DFT results

La3Si (space group Pnma) by r2SCAN → net magnetic moment μ 0.00 μ_B/atom